{"formula": "ZnHgO2", "sg": "C2/c", "xc": "DFT-HSE06", "avg. distance from Zn to its 6 NNs [Å]": 2.162}
{"formula": "ZnCdO4", "sg": "P2_1/c", "xc": "DFT-HSE06", "avg. distance from Zn to its 6 NNs [Å]": 2.146, "avg. distance from Cd to its 6 NNs [Å]": 2.283}